Calculations on a Ga<sub>Si</sub>-Ga<sub>Si</sub> pair in silicon (charge -1, spin 1/2, about D3d symmetry, nucleus: Si with 3 Si at 2.34 to 2.36 Å and 1 Ga at 2.38 Å, 2.38 Å from the atom with the most spin, mean of 6 alike) with r2SCAN on HSE06 geometries yield a spin density integrated over the atom's Voronoi cell of 0.027 electrons.